DFT results

Ca$_{2}$LaNbO$_{6}$ in P2$_{1}$/c, #14, +0.5% strain applied along the [001] axis
functional: HSE06
calculated E$_{g}$^dir: 5.064 eV